With hybrid DFT (HSE06), we obtain for a neutral Ru-on-Bi antisite defect (site 1 of 2) in rhombohedral NaRuBi₂O₆ (space group R3, No. 146) (vs. pure elements, 30 atoms/cell) (remark: doubtful: it includes the strain energy of another functional's geometry) a defect formation enthalpy ΔH_f of 1.1 eV.

Calculations on Mg3ZnSeS2Te (space group Pmm2) with DFT (r2SCAN) yield an orientationally averaged effective hole mass (harmonic average) of 0.641 m₀ and an excess enthalpy over a mechanical mixture of Pmm2 Mg₃ZnSe₃Te and Pmm2 Mg₃ZnS₃Te of 9.670 meV per atom.

With hybrid DFT (HSE06), we obtain for the (101̄0) surface plane of hexagonal Pd₆AlSn₂ (space group P6̄2m, No. 189) (t_film = 18.2 Å) a calculated bandgap energy of 0.0 eV.

Calculations on Zn-site In in orthorhombic perovskite ZnGeO₃ (site fraction 1/8) with SevenNet-l3i5 (machine-learned potential) yield a ΔE_sub of 0.2 eV.

With rVV10, we obtain for the (110) surface plane of monoclinic Bi₃Te₂Se₂ (space group C2/m, No. 12) (t_film = 8.3 Å) a conduction band minimum below the vacuum level of 4.3 eV.

With WC, we obtain for Cd4HgS5 (space group Imm2) a calculated min. direct gap of 0.780 eV.

With DFT (r2SCAN), we obtain for Ge-site Cu in scheelite-type HfGeO₄ (site fraction 1/4) a net spin magnetisation per cell of 1 Bohr magnetons and a largest local magnetic moment (spin contribution) of 0.423 Bohr magnetons.

Calculations on Se-site Sb in tetragonal MgAl₂Se₄ (space group I4̄, No. 82) (site fraction 1/20) with DD-RSH-CAM (remark: doubtful) yield a calculated largest energy gap near the Fermi level of 2.032 eV.

Calculations on hexagonal Ta₆NiGe₂ (space group P6̄2m, No. 189) with DFT (r2SCAN) yield a density of 14.44 g cm⁻³, a mean nearest-neighbour distance of 2.606 Å, a unit cell dimension a of 7.031 Å, a lattice parameter c of 3.464 Å and a mean Ta–neighbor distance (2 nearest neighbors) of 2.602 Å.

With DFT (LDA), we obtain for a (100) surface slab of AuIn₃ (around 10 angstroms thick, outermost indium swapped out for copper) (remark: doubtful: the cells may differ in a second way, such as a distortion that only some of them made, so their differences needn't come from the stated change) an electron work function of 4.4 eV.

Calculations on Nb-site Co in hexagonal Nb₃Se₄ (space group P6₃/m, No. 176) (site fraction 1/12) with DFT-PBEsol yield a unit cell dimension a of 9.993 Å, a lattice parameter c of 3.435 Å, a doped-site bond distance d_avg, averaged over the 8 nearest neighbours of 2.656 Å and a relative change in volume per atom of -0.205 %.

With PBEsol+SOC, we obtain for tetragonal FeRhNi₂ (space group I4/mmm, No. 139) a magnetic moment per atom of 1.2 Bohr magnetons per atom.

With MS-B86bl, we obtain for MgHg2Zn2Se5 (space group I-4m2) an average electron effective mass of 0.07 m₀.

Calculations on the (001) surface of PdGa (space group P213) (7.3 Å film) with hybrid DFT (HSE06) yield a calculated bandgap energy of 0.0 eV.

With PBEsol+DMFT, we obtain for HfNbAg (space group P4/nmm) a largest long-lived d-shell local moment in the paramagnetic state of 0.092 Bohr magnetons, a maximum equal-time d-shell moment of 1.740 Bohr magnetons and a quasi-particle mass in units of the bare band mass of 1.062.

With DFT-PBEsol, we obtain for Se-site C in tetragonal PdSe (space group P4₂/m, No. 84) (site fraction 1/16) an average DOS within approximately ±0.4 eV of the Fermi level of 0.366 states/eV per atom.

With DFT (LDA), we obtain for the (110) surface plane of orthorhombic Ni₅As₂ (space group Ibam, No. 72) (t_film = 10.3 Å) an electron work function of 4.7 eV.

Calculations on orthorhombic Bi₂SnO₅ (space group Cmc2₁, No. 36) with hybrid DFT (HSE06) yield an average volume per atom of 16 Å^3/atom.

Calculations on the (100) surface plane of tetragonal Mg₄PtCu (space group I422, No. 97) (t_film = 6.4 Å) with hybrid DFT (HSE06) (remark: doubtful) yield an average DOS within approximately ±0.2 eV of the Fermi level of 0.326 states/eV per atom.

With DFT (r2SCAN), we obtain for tetragonal Fe₃Al₄ (space group I4/mmm, No. 139) an average DOS within approximately ±0.2 eV of the Fermi level of 0.388 states/eV per atom, a spin polarization P close to the Fermi level of 12.94 % and a largest local magnetic moment (spin contribution) of 2.259 Bohr magnetons.

Calculations on Cd-site Ge in černýite (Cu₂CdSnS₄) (site fraction 1/4) with PBE0 yield a calculated largest energy gap near the Fermi level of 1.435 eV and a calculated HOMO-LUMO gap of 1.435 eV. Experiment gives undoped Cu2CdSnS4 (stannite, I-42m) a band gap of 1.24 eV (300 K, direct, average or recommended value).

With DFT (r2SCAN), we obtain for tetragonal Pd₂NiAu (space group P4/mmm, No. 123) an average volume per atom of 15 Å^3/atom.

With LC-ωPBE, we obtain for CaV2O5 (space group P21/m) a calculated HOMO-LUMO gap of 9.343 eV and a largest local magnetic moment (spin contribution) of 0.761 Bohr magnetons.

With PBEsol+DMFT, we obtain for the (101) surface plane of tetragonal FeCo₂Al₃ (space group P4/mmm, No. 123) (t_film = 10.7 Å) a largest long-lived d-shell local moment in the paramagnetic state of 1.714 Bohr magnetons, a maximum equal-time d-shell moment of 2.280 Bohr magnetons and a quasi-particle mass in units of the bare band mass of 2.546.

Calculations on the (010) surface of Rh2B (space group Pnma) (7.5 Å film) with vdW-DF-cx yield an electron work function of 5.1 eV.

With DFT-PBEsol, we obtain for a neutral O interstitial in Ta4NbMo3 (space group Pmmm) (32-atom cell) an average DOS within approximately ±0.4 eV of the Fermi level of 0.761 states/eV per atom.

Calculations on a neutral vacancy on the Au sublattice (4-fold site) in tetragonal SrAu₂Ga₂ (space group P4/nmm, No. 129) (vs. pure elements, 30 atoms/cell) with hybrid DFT (HSE06) (remark: doubtful: it includes the strain energy of another functional's geometry) yield a defect formation enthalpy ΔH_f of 1.1 eV.

Calculations on the (001) surface plane of monoclinic RhCo (space group P2/m, No. 10) (t_film = 12.6 Å) with DFT-PBEsol yield an electron work function of 5.1 eV.

With WC, we obtain for tetragonal V₄Pt₅Au (space group P4/mmm, No. 123) a calculated bandgap energy of 0.0 eV.

Calculations on the (100) surface of V4WRu (space group Cmmm) (6.3 Å film) with DFT (r2SCAN) yield an electron work function of 4.8 eV.

Calculations on tetragonal YLu₂AlN (space group P4/mmm, No. 123) with DFT-PBEsol yield an average volume per atom of 20 Å^3/atom.

With N12, we obtain for the (100) surface plane of tetragonal Sc₄RuCo (space group I422, No. 97) (t_film = 6.3 Å) an electron work function of 2.5 eV.